HSE06 hybrid DFT gives a neutral platinum antisite on the germanium site (Pt_Ge) (site 2 of 3) in calcium niobium platinum germanide Ca2NbPt3Ge4 [P-4m2, no. 115] (30-atom supercell, referenced to the pure elements) (remark: doubtful: it includes the strain energy of another functional's geometry) a defect formation enthalpy ΔH_f of 0.52 eV.
r2SCAN meta-GGA predicts that a neutral Ag vacancy in RbKAgP [P21/m] (32-atom cell, from the pure elements) has a defect formation enthalpy ΔH_f of 1.57 eV.
DFT-LDA gives the neutral cobalt vacancy (V_Co) in strontium rhodium cobalt silicide SrRhCoSi2 [I-4m2, no. 119] (25-atom supercell, referenced to the pure elements) (remark: doubtful: it includes the strain energy of another functional's geometry) a defect formation enthalpy ΔH_f of 1.90 eV.
DFT (PBEsol) gives a neutral Bi vacancy in In2SbBi [I-42d] (32-atom cell, from the pure elements) (remark: doubtful) a defect formation enthalpy ΔH_f of 1.88 eV.
r2SCAN+rVV10 gives the neutral selenium vacancy (V_Se) in BaYAgS2Se [Cmcm, no. 63] (36-atom supercell, referenced to the pure elements) a defect formation enthalpy ΔH_f of 2.62 eV.
PET-OMat-S (machine-learned potential) gives the neutral platinum vacancy (V_Pt) (site 4 of 5) in Mn-Pt-Pd compound MnPt14Pd [P4/mmm, no. 123] (32-atom supercell, referenced to the pure elements) a defect formation enthalpy ΔH_f of 1.08 eV.
SevenNet-0 (machine-learned potential) predicts that the neutral ruthenium vacancy (V_Ru) (next to 5 Rh and 7 Ru) in Ru-Rh compound Ru4Rh3 [P6_3/m, no. 176] (28-atom supercell, Ru-rich conditions) has a defect formation enthalpy ΔH_f of 1.64 eV.
r2SCAN+rVV10+SOC gives a neutral C vacancy (next to 3 Ti and 3 W) in Ti2WTa2C5 [R3m] (40-atom cell, from the pure elements) (remark: doubtful: it includes the strain energy of another functional's geometry) a defect formation enthalpy ΔH_f of 0.37 eV.
SCAN gives a neutral S vacancy (site 1 of 3) in CaPb4S5 [Immm] (30-atom cell, from the pure elements) (remark: doubtful: it includes the strain energy of another functional's geometry) a defect formation enthalpy ΔH_f of 3.06 eV.
HSE06 hybrid DFT gives the neutral phosphorus vacancy (V_P) in Cu3PS4 [P-43m, no. 215] (32-atom supercell, referenced to the pure elements) (remark: doubtful: it includes the strain energy of another functional's geometry) a defect formation enthalpy ΔH_f of 5.44 eV.
HSE06 hybrid DFT predicts that the neutral manganese vacancy (V_Mn) in a sheet of tantalum manganese telluride TaMnTe2 (32-atom supercell, referenced to the pure elements) (remark: doubtful: it includes the strain energy of another functional's geometry) has a defect formation enthalpy ΔH_f of -0.92 eV.
r2SCAN meta-GGA predicts that a neutral oxygen interstitial (O_i) in cadmium rhodium fluoride CdRhF6 [R-3, no. 148] (32-atom supercell, referenced to the pure elements) has a defect formation enthalpy ΔH_f of 1.77 eV.
r2SCAN meta-GGA predicts that a neutral S-on-Sn antisite in VSn3S8 [R-3m] (24-atom cell, from the pure elements) (remark: doubtful: the reference from which the result counts may be unsound) has a defect formation enthalpy ΔH_f of 2.35 eV.
r2SCAN+rVV10 gives a neutral Pb vacancy in Zr5Pb3As [P63/mcm] (36-atom cell, from the pure elements) a defect formation enthalpy ΔH_f of 3.68 eV.
r2SCAN+rVV10 predicts that a neutral tantalum antisite on the vanadium site (Ta_V) in tantalum niobium vanadium nitride TaNb2VN4 [P-6m2, no. 187] (32-atom supercell, referenced to the pure elements) has a defect formation enthalpy ΔH_f of -0.39 eV.
HSE06 hybrid DFT predicts that a neutral tin antisite on the strontium site (Sn_Sr) in strontium hafnium tin oxide Sr2HfSnO6 [P2_1/c, no. 14] (40-atom supercell, referenced to the pure elements) (remark: doubtful: it includes the strain energy of another functional's geometry) has a defect formation enthalpy ΔH_f of 4.99 eV.
SevenNet-0 (machine-learned potential) gives the neutral cadmium vacancy (V_Cd) (next to 2 Se and 2 Te) in Cd2Zn2SeTe3 [Pm, no. 6] (32-atom supercell, referenced to the pure elements) a defect formation enthalpy ΔH_f of 1.71 eV.
HSE06 hybrid DFT predicts that the neutral tantalum vacancy (V_Ta) (14-fold site) in Ta-Ni compound Ta4Ni3 [Cmmm, no. 65] (28-atom supercell, Ni-rich conditions) (remark: doubtful: it includes the strain energy of another functional's geometry) has a defect formation enthalpy ΔH_f of 1.86 eV.
r2SCAN+D3(BJ) gives the neutral selenium vacancy (V_Se) (site 3 of 4) in Hf2TaSe4Te2 [P3m1, no. 156] (36-atom supercell, referenced to the pure elements) a defect formation enthalpy ΔH_f of 4.19 eV.
DFT (PBEsol) gives the neutral lanthanum vacancy (V_La) (site 2 of 2) in La6NSe3S2 [C2/m, no. 12] (36-atom supercell, referenced to the pure elements) a defect formation enthalpy ΔH_f of 2.84 eV.
r2SCAN meta-GGA predicts that a neutral P-on-As antisite (site 2 of 7) in In8PAs7 [Pm] (32-atom cell, from the pure elements) has a defect formation enthalpy ΔH_f of 0.08 eV.
BEEF-vdW gives the neutral oxygen vacancy (V_O) (site 1 of 3) in AgInSe2O8 [C2/m, no. 12] (36-atom supercell, referenced to the pure elements) (remark: doubtful: it includes the strain energy of another functional's geometry) a defect formation enthalpy ΔH_f of 0.58 eV.
vdW-DF-cx gives a neutral lead antisite on the tellurium site (Pb_Te) (site 3 of 3) in Pb3Zn2S2Te3 [Cm, no. 8] (30-atom supercell, referenced to the pure elements) (remark: doubtful: it includes the strain energy of another functional's geometry) a defect formation enthalpy ΔH_f of 1.61 eV.
HSE06 hybrid DFT gives the neutral aluminum vacancy (V_Al) in Ga3AlAsSb3 [P1, no. 1] (32-atom supercell, referenced to the pure elements) (remark: doubtful: it includes the strain energy of another functional's geometry) a defect formation enthalpy ΔH_f of 2.99 eV.